First-principles data

At the r²SCAN+rVV10 level, ordered Mg0.5Zn0.5Te(2 1 0) surface in P-4m2, tetragonal shows a surface energy of 0.6 J/m2.

At the r²SCAN+rVV10 level, CuSc3Si2(1 0 1) surface in Pnma, orthorhombic shows a surface energy of 1.6 J/m2.

At the r²SCAN+rVV10 level, Nd4N2Cl3(0001) surface in P-3m1, trigonal shows a surface energy of 0.1 J/m2.

According to r²SCAN+rVV10, PdCo2Te6(0001) surface in P-31m, trigonal (non-spin-polarized) has a surface energy of 0.3 J/m2.

According to r²SCAN, GaHf4Si(1 0 1) surface in P4/mcc, tetragonal has a surface energy of 2.1 J/m2.

At the PBEsol level, tetragonal MoB(1 1 0) surface shows a surface energy of 3.1 J/m2.

According to r²SCAN, Ca7Ge3N2(1 0 0) surface in Cmmm, orthorhombic has a surface energy of 0.6 J/m2.

According to r²SCAN, Mo2Si(3 1 2) surface in I4/mcm, tetragonal has a surface energy of 2.6 J/m2.